Fe5PtNi4 in P2/m, Cu substituting for Ni (next to 8 Fe, 3 Ni and 1 Pt), 12.5% Cu
functional: PBE
lattice constant a: 4.458 Å
lattice constant b: 2.580 Å
lattice constant c: 10.54 Å
mean distance from the doped site to its 12 nearest neighbours: 2.581 Å
change in volume per atom: 0.486 %

cubic palladium diselenide
functional: PBE
lattice constant a: 6.270 Å
density: 7.125 g/cm³
mean distance to the nearest neighbour: 2.498 Å
mean distance from Se to its 4 nearest neighbours: 2.579 Å
observed: PdSe2 (distorted pyrite-type orthorhombic, Pbca): density = 6.77 g/cm³

Sn4Si4C5Ge3 in Pm
functional: r2SCAN
lattice constant a: 6.353 Å
lattice constant b: 3.539 Å
lattice constant c: 12.08 Å

indium aluminum oxide (InAl3O6) in R3, Zn_Al center (site 2 of 3), 1 in 12
functional: PBEsol
lattice constant a: 4.981 Å
lattice constant c: 13.45 Å
mean distance from the doped site to its 6 nearest neighbours: 2.083 Å
change in volume per atom: 1.603 %

Ge3Si3N8 in R-3m, S_N center (next to 3 Ge and 1 Si), 1 in 16
functional: PBE
lattice constant a: 5.772 Å
lattice constant c: 14.26 Å
mean distance from the doped site to its 4 nearest neighbours: 2.209 Å
change in volume per atom: 5.101 %

yttrium gallium aluminum nitride (YGaAlN3) in Cc
functional: PBE
lattice constant a: 10.27 Å
lattice constant b: 5.856 Å
lattice constant c: 5.223 Å
density: 4.814 g/cm³
mean distance to the nearest neighbour: 1.973 Å
β of the conventional cell: 90.03 °

cubic aluminum arsenide
functional: PBEsol
remark: doubtful
lattice constant a: 5.681 Å
mean distance to the nearest neighbour: 2.460 Å
observed: a = 5.662 Å (cubic)

Ti3SeS2 in P-6m2, titanium-site vanadium (next to 3 S and 3 Se), 8.33% V
functional: PBE
lattice constant a: 3.312 Å
lattice constant c: 9.801 Å
mean distance from the doped site to its 6 nearest neighbours: 2.507 Å
change in volume per atom: -0.853 %

Sn2SSe3 in P2_1/m
functional: r2SCAN+D3(BJ)
lattice constant a: 8.977 Å
lattice constant b: 3.788 Å
lattice constant c: 9.041 Å
density: 5.478 g/cm³
mean distance to the nearest neighbour: 2.640 Å
β of the conventional cell: 93.20 °

scandium aluminum indium nitride (Sc4AlInN6) in C2/m
functional: r2SCAN
lattice constant a: 5.484 Å
lattice constant b: 9.410 Å
lattice constant c: 5.476 Å
density: 5.059 g/cm³
mean distance to the nearest neighbour: 2.169 Å
β of the conventional cell: 109.5 °

aluminum monosulfide in P6_3mc
functional: r2SCAN+D3(BJ)
lattice constant a: 3.558 Å
lattice constant c: 31.71 Å

SnGeSeTe in Pmc2_1
functional: rev-vdW-DF2
lattice constant a: 4.138 Å
lattice constant b: 4.735 Å
lattice constant c: 11.42 Å
density: 5.908 g/cm³
mean distance to the nearest neighbour: 2.730 Å
mean spacing of the layers: 5.708 Å

InGaCdO4 in Cm
functional: PBEsol
lattice constant a: 5.859 Å
lattice constant b: 3.383 Å
lattice constant c: 9.244 Å
density: 6.693 g/cm³
mean distance to the nearest neighbour: 2.040 Å
mean distance from Cd to its 4 nearest neighbours: 2.159 Å

MAX-phase Ta2GaC
functional: PBEsol
lattice constant a: 3.096 Å
lattice constant c: 13.53 Å
density: 13.12 g/cm³
mean distance to the nearest neighbour: 2.326 Å
shortest distance between two atoms: 2.168 Å
observed: a = 3.1, c = 13.57 Å (MAX phase), density = 13.05 g/cm³ (theoretical density from lattice parameters)

magnesium orthosilicate in P-3m1, Na_Mg center (site 1 of 2), 12.5% Na
functional: PBEsol
lattice constant a: 5.969 Å
lattice constant c: 4.863 Å
mean distance from the doped site to its 6 nearest neighbours: 2.240 Å
change in volume per atom: 2.043 %

HfTiN in Cmmm, Nb substituting for Hf, 1 in 8
functional: PBEsol
lattice constant a: 6.955 Å
lattice constant b: 7.438 Å
lattice constant c: 3.110 Å
mean distance from the doped site to its 3 nearest neighbours: 2.169 Å
change in volume per atom: -0.807 %